{"compound": "monoclinic CGeSi", "space_group": "C2/m", "method": "HSE12+SOC", "calculated bandgap energy [eV]": 0.00}
{"compound": "tetragonal Ga₂AlPSb₂", "space_group": "I4̄m2", "method": "r²SCAN", "ΔE_f [eV per atom]": 0.12}
{"compound": "tetragonal AuPt₂Zn", "space_group": "I4̄m2", "method": "HSE", "atomic volume [A^3/atom]": 15.5}
{"compound": "antiperovskite La₃InO", "system": "+2.25% uniaxial strain along [110]", "method": "SevenNet-l3i5 (machine-learned potential)", "lowest q = 0 optical phonon frequency ν_opt (minus sign if imaginary) [cm^-1]": 26.65}
{"compound": "trigonal Ta₂Ti₃CN₄", "space_group": "P3m1", "method": "AM05", "electronic DOS in a window of about ±0.2 eV centered on the Fermi energy [states/eV per atom]": 0.644, "spin polarization ratio near the Fermi energy [%]": 17.16, "largest on-site spin moment [Bohr magnetons]": 0.213}
{"compound": "trigonal TiSnPtSe₆", "space_group": "P312", "method": "r²SCAN+rVV10", "lowest q = 0 optical phonon frequency ν_opt (minus sign if imaginary) [cm^-1]": -86.80}
{"compound": "orthorhombic cobalt digermanide", "space_group": "Cmce", "system": "+3% biaxial strain in the (100) plane", "method": "r²SCAN", "longest center-to-vertex distance in the Co coordination polyhedron [Å]": 2.507, "out-of-plane strain normal to (100) [%]": -2.129}
{"compound": "HfNb2C2", "space_group": "Immm", "method": "LDA", "atomic volume [A^3/atom]": 13.4}
{"compound": "B2 cobalt monoaluminide", "space_group": "Pm3̄m", "method": "MS2", "electronic DOS in a window of about ±0.2 eV centered on the Fermi energy [states/eV per atom]": 0.381, "⟨v_F⟩ [10⁵ m/s]": 2.749}
{"compound": "rhombohedral ordered Mg₀.₅Cd₀.₅O", "space_group": "R3̄m", "system": "+2% biaxial strain in the (0001) plane", "method": "r²SCAN", "atomic volume [A^3/atom]": 11.5}
{"compound": "tetragonal PdAuSn", "space_group": "I4mm", "system": "on the lattice of AgAuSn", "method": "r²SCAN", "electronic DOS in a window of about ±0.2 eV centered on the Fermi energy [states/eV per atom]": 0.383, "polarization-averaged intraband plasma energy [eV]": 7.106, "intraband plasma frequency ω_p (E ∥ ab) [eV]": 7.330, "Drude plasma frequency for light polarized along c [eV]": 6.635, "directionally averaged resistivity–mean free path product [10⁻¹⁶ Ω m²]": 9.930, "in-plane ρλ product [10⁻¹⁶ Ω m²]": 9.130}
{"compound": "rhombohedral Mg₃InGaO₆", "space_group": "R3m", "method": "r²SCAN+D3(BJ)-ATM", "average electron effective mass [m_e]": 0.32}
{"compound": "tetragonal Cu₂IrMg", "space_group": "P4/mmm", "method": "r²SCAN", "lowest q = 0 optical phonon frequency ν_opt (minus sign if imaginary) [cm^-1]": 159.5}
{"compound": "antifluorite dilithium oxide", "system": "-0.5% uniaxial strain along [001]", "method": "r²SCAN", "calculated minimum direct band gap [eV]": 6.375}
{"compound": "tetragonal NbTiZnIn", "space_group": "P4mm", "method": "HSE", "lowest q = 0 optical phonon frequency ν_opt (minus sign if imaginary) [cm^-1]": 104.8}
{"compound": "orthorhombic AuAlSe₂", "space_group": "Pccm", "method": "HSE06+D3", "theoretical density [g/cm³]": 6.062, "average distance from each atom to its closest neighbor [Å]": 2.420, "lattice parameter a [Å]": 5.068, "b-axis length [Å]": 6.644, "lattice parameter c [Å]": 6.214, "average distance from Se to its 3 nearest neighbors [Å]": 2.422}